Within AM05, KNaLiAu3P2 (R3m) (remark: doubtful: the cell and its end members may not have kept one structure) is found to have an alloy formation enthalpy from the R3̄m parent compounds KNa₂Au₃P₂ and KLi₂Au₃P₂ of 4.675 meV atom⁻¹.